formula & system & theory & remark & Bader charge of Ir (ground state) [e] & Bader charge of Ir (with the core hole, counting its charge) [e] & range of the initial-state Ir 4f7/2 shifts over the like atoms (highest less lowest) [eV] \\
\hline
bare Ir(111) surface & surface Ir atom (bonded to 9 Ir, and to In of the adsorbate; level with the adsorbate-free surface's top heavy atom; one of 3 alike) beside reacted InCl3 (split into Cl2In (on Ir) and Cl (on Ir)), coverage 0.98 per nm² & r2SCAN on r2SCAN+rVV10 geometries & other products may be lower & -0.21 & -0.36 & 0.12 \\